Simulation summary

Within HSE06 ΔSCF on r2SCAN+rVV10 geometries, an N atom (bonded to 2 C and Si, and to Hf of the surface) of intact adsorbed SiH3(NEt2) on hydroxylated (-111) surface of monoclinic HfO2 with 2.3 terminal and 2.3 bridging OH groups per nm² (0.76 nm⁻² coverage) (remark: its lab check passed, but had no case like this) is found to have a N 1s BE (vs. E_vac of the adsorbate-free surface, one-point calibration to experiment) of 403.10 eV. a free-standing (001) film of 10 cation layers cut from rutile (P42/mnm) TiO2 (2×2 cell, with 4 HF taken up on each face per 84 Å² cell) was studied in r2SCAN+rVV10 (remark: not checked against measurements), where its interlayer spacing between cation layers 1 and 2 (numbered from the surface, averaged over both faces) equals 1.196 Å, its interlayer spacing between cation layers 2 and 3 (numbered from the surface, averaged over both faces) equals 1.733 Å, its interlayer spacing between cation layers 3 and 4 (numbered from the surface, averaged over both faces) equals 1.260 Å, its interlayer spacing between cation layers 4 and 5 (numbered from the surface, averaged over both faces) equals 1.684 Å and its interlayer spacing between cation layers 5 and 6 (numbered from the surface, averaged over both faces) equals 1.280 Å. Pt diffusion via vacancies in vanadium(III) nitride [No. 187] (substituting for N, as a complex with a vacant N site) was studied in PBEsol on r2SCAN geometries (remark: the same calculation in r2SCAN missed its lab check; may not be converged with the cell's size; an upper bound), where its Ea for diffusion at constant cv equals 2.43 eV. An O atom (bonded to 2 Ga and 1 Zn; 2.64 Å from the defect) at an O vacancy holding one H (charge -1; as H on metal; the missing O was bonded to 1 In and 2 Ga; nearest metals Ga at 1.9 Å, Ga at 1.9 Å, Zn at 3.0 Å, Ga at 3.1 Å and Ga at 3.2 Å) in amorphous In-Ga-Zn oxide (In:Ga:Zn = 1:2:1) was studied in r2SCAN (remark: such values missed their lab check; a learned potential made the glass; it may ionize in a larger cell; metals trap two of the electrons, and in HSE06 such forms are almost never as stable as charge +1; includes a lasting rearrangement of the glass), where its ¹⁷O C_Q equals 5.19 MHz and its asymmetry parameter η of the electric field gradient tensor equals 0.25. The La-H pair (La_Zr–H_i) in monoclinic zirconium(IV) oxide (charge +1, spin 1/2, about C1 symmetry, nucleus: Zr with 7 O at 2.01 to 2.37 Å, 2.13 Å from the atom with the most spin) was studied in DD-PBE0 on HSE06 geometries (remark: a lower, rearranged state exists; the isotropic part lacks core polarization), where its ⁹¹Zr dipolar hyperfine term T (A∥ = a_iso + 2T) equals -1.24 MHz. Within HSE06 on r2SCAN geometries, an O atom (bonded to 2 In and 2 Zn; 3.72 Å from the defect) at interstitial H (charge -1; as a hydroxyl; nearest metals Zn at 2.2 Å, Zn at 2.4 Å, Ga at 2.4 Å, Zn at 2.7 Å and Zn at 2.8 Å) in amorphous oxide with a metal composition of In:Ga:Zn = 1:3:6 (remark: such values missed their lab check; a learned potential made the glass; metals trap two of the electrons, and in HSE06 such forms are almost never as stable as charge +1; includes a lasting rearrangement of the glass) is found to have a ¹⁷O C_Q of 1.36 MHz. Within r2SCAN, interstitial H near SiO2-covered polar faces of GaN (1.6 Å into the amorphous SiO2 from interface 1, the Ga face, (0001), of GaN against SiO2, bonded to 1 O at charge +1, bonded to 1 Ga at charge -1) (remark: one site in one model; the H stays a proton, with its electrons on the stack's own atoms; the same calculation in HSE06 missed its lab check) is found to have a disproportionation energy U_eff for 2 D^q → D^(q+1) + D^(q−1), q = 0 of -1.06 eV. Within RPBE//rev-vdW-DF2, Al(C2H5)3Cl adsorbed on the Al/Ru-terminated RuAl(110) surface (remark: the same calculation in rev-vdW-DF2 missed its lab check; a bond is so stretched that an adsorbate may be little more than its pieces; some starts fell apart, so it may be short-lived) is found to have a formation energy referenced to solid Al and gas-phase CH4, HCl and H2 of 4.05 eV. the reaction Ir(EtCp)(CO)2* → Ir(EtCp)(CO)* + CO* on Ir(111) precovered with 5.6 CO per nm² (in-plane cell area 1.61 nm²) was studied in harmonic transition-state theory on r2SCAN+rVV10//rev-vdW-DF2 (remark: the same calculation in rev-vdW-DF2 missed its lab check on clean surfaces' barriers; may be too fast, as any rise to the separated fragments isn't counted), where its base-10 logarithm of the forward reaction rate constant in s⁻¹ at 200 °C equals 13.0, its base-10 logarithm of the forward reaction rate constant in s⁻¹ at 300 °C equals 12.9 and its base-10 logarithm of the forward reaction rate constant in s⁻¹ at 400 °C equals 12.9. The band of the Si-Si stretch of Si bonded to three C and Si (mixed with the motion of the slab's own bonds; one mode per cell) at the reacting site after the step Si-H* + SiMe3(NMe2) → Si-SiMe3* + HNMe2 on H-passivated Si0.5Ge0.5(100)-2×1 surface with one H atom per dimer atom (in-plane cell area of 1.2 nm²) was studied in r2SCAN+rVV10 (remark: one random arrangement of the alloy; the product may have lower forms), where its contribution of the assigned motion to the band equals 66 %. substitutional Ni at the Ti site 3.1 Å below the Si/Ti-terminated TiSi(210) surface (axes b < c < a) was studied in BEEF-vdW on rescaled rev-vdW-DF2 geometries (remark: the same calculation in rev-vdW-DF2 missed its lab check on pure metals), where its substitution energy relative to bulk Ti and ferromagnetic bulk Ni equals 2.06 eV and its energy change on moving the impurity to this site from an equivalent site 5.1 Å below the surface equals -0.03 eV. Zn on Al's site next to interstitial H in α-Al2O3 [R-3c] (charge -1, spin 1/2, about C3 symmetry, nucleus: Al with 6 O at 1.86 to 1.98 Å, 2.79 Å from the atom with the most spin, mean of 6 alike) was studied in HSE06 (remark: this charge is never the stable one), where its ²⁷Al quadrupolar coupling constant equals -3.90 MHz, its ηQ equals 0.50 and its integrated spin magnetization in the atom's Voronoi volume equals -0.001 electrons.